Simulation summary

| Formula | Symmetry | Theory | Result |
|---|---|---|---|
| Ga3La2 | Cmcm | r2SCAN | mean Bader basin volume (La) 25.7 Å³; mean Bader basin volume (Ga) 25.6 Å³ |
| FrNbTe3 | P63mc | r2SCAN+rVV10 | mean Bader basin volume (Fr) 41.1 Å³; mean Bader basin volume (Nb) 15.2 Å³; mean Bader basin volume (Te) 42.2 Å³ |